- NbWTe₄ (P-6m2), V_Te⁰ defect (next to 3 W), 24-atom supercell: DFT-LDA (remark: doubtful) D(E) averaged from about 0.4 eV below to about 0.4 eV above EF 0.566 states/eV per atom
- SnSi₇Ge₃C₅ (Cm): DFT (PBE) D(E) averaged from about 0.4 eV below to about 0.4 eV above EF 0.138 states/eV per atom
- ordered Hf₀.₅Ti₀.₅N (P4/mmm), W_Hf defect, doped with 25% tungsten: DFT-LDA D(E) averaged from about 0.4 eV below to about 0.4 eV above EF 0.365 states/eV per atom
- CaAg (Cmcm), Cu substituting for Ag, 1 in 12: DFT (r2SCAN) D(E) averaged from about 0.4 eV below to about 0.4 eV above EF 0.526 states/eV per atom
- Re2RuPtSi2 (Pmn21), neutral Pt vacancy, 24-atom cell: vdW-DF2 D(E) averaged from about 0.4 eV below to about 0.4 eV above EF 0.614 states/eV per atom
- Si₄GeC₃ (P-43m): DFT (PBE) (remark: doubtful) D(E) averaged from about 0.4 eV below to about 0.4 eV above EF 0.119 states/eV per atom
- TiSnS₃Se (Ima2), Sn_Se⁰ defect, 24-atom supercell: DFT (PBE) D(E) averaged from about 0.4 eV below to about 0.4 eV above EF 0.319 states/eV per atom
- LaNi₂SiGe (Fmm2): DFT (PBEsol) (remark: doubtful) D(E) averaged from about 0.4 eV below to about 0.4 eV above EF 0.731 states/eV per atom
- WNbS₃Te (P3m1), V_W⁰ defect, 24-atom supercell: DFT-LDA (remark: doubtful) D(E) averaged from about 0.4 eV below to about 0.4 eV above EF 0.822 states/eV per atom
- MoReSe₄, 2D form: DFT (PBE) D(E) averaged from about 0.4 eV below to about 0.4 eV above EF 0.394 states/eV per atom
- Co₃NiSi₈ (Pm-3m), Si_Co⁰ defect, 24-atom supercell: DFT (r2SCAN) D(E) averaged from about 0.4 eV below to about 0.4 eV above EF 0.220 states/eV per atom
- Hf₂Mo₂C₃ (R3m), Nb_Mo defect (3-fold site), 1 out of 8: DFT (PBEsol) D(E) averaged from about 0.4 eV below to about 0.4 eV above EF 0.446 states/eV per atom
- Ti₃C₂Ge (P6₃/mmc), B_C defect, doped with 25% boron: DFT (PBEsol) (remark: doubtful: the average over energy may be far from the value at the Fermi level itself, and can even change the other way) D(E) averaged from about 0.4 eV below to about 0.4 eV above EF 0.378 states/eV per atom
- Li₃Ag₃Sn₂ (Pmmm), Zn_Ag defect (site 1 of 3), doped with 8.33% zinc: DFT (PBE) D(E) averaged from about 0.4 eV below to about 0.4 eV above EF 0.307 states/eV per atom
- NbTi₃Si₄ (Pmmm), +1% biaxial strain in the (001) plane, indexed on the ordered cell: PW91 D(E) averaged from about 0.4 eV below to about 0.4 eV above EF 0.610 states/eV per atom
- Au₃Cu (P4/mmm): PBE+D3(BJ) D(E) averaged from about 0.4 eV below to about 0.4 eV above EF 0.283 states/eV per atom
- TiVO4 (Pc): DFT (r2SCAN) D(E) averaged from about 0.4 eV below to about 0.4 eV above EF 0.282 states/eV per atom, spin polarisation of the electronic states near the Fermi level 99.37 %, highest spin moment of any atom 0.787 μB
- majindeite (Mg₂Mo₃O₈), V_O⁰ defect (next to 1 Mg and 2 Mo), 26-atom supercell: DFT-LDA (remark: doubtful: the average over energy may be far from the value at the Fermi level itself, and can even change the other way) D(E) averaged from about 0.4 eV below to about 0.4 eV above EF 0.191 states/eV per atom
- ordered Ti₀.₅Hf₀.₅Se₂ (P-3m1), Bi_Hf defect, 1 out of 4: rev-vdW-DF2 D(E) averaged from about 0.4 eV below to about 0.4 eV above EF 0.406 states/eV per atom
- SnSTe (Pm): PBE+D3(BJ) D(E) averaged from about 0.4 eV below to about 0.4 eV above EF 0.384 states/eV per atom
- FeB-type TiSi, Bi_Si defect, doped with 6.25% bismuth: DFT (PBEsol) D(E) averaged from about 0.4 eV below to about 0.4 eV above EF 0.410 states/eV per atom
- Si3C (P3m1): DFT (r2SCAN) D(E) averaged from about 0.4 eV below to about 0.4 eV above EF 0.156 states/eV per atom
- In (Fm-3m), Cd substituting for In, 1 in 27: optB86b-vdW D(E) averaged from about 0.4 eV below to about 0.4 eV above EF 0.450 states/eV per atom
- Li2VMoO4 (P-1): DFT (PBEsol) D(E) averaged from about 0.4 eV below to about 0.4 eV above EF 0.390 states/eV per atom